Computed values

| Crystal | System | Method | Electron effective mass [m_0] |
|---|---|---|---|
| cubic perovskite CsHgF3 | -3.6% biaxial strain in the (111) plane, other dimensions held | r²SCAN | 0.35 |